{"compound": "orthorhombic Mg4Sn3", "space_group": "Immm, orthorhombic", "system": "(100) facet, 8.1 Å thick", "method": "PBEsol", "surface energy [J/m²]": 0.70}
{"compound": "Ga2TeS", "system": "sheet", "method": "WC", "ionization potential [eV]": 5.53}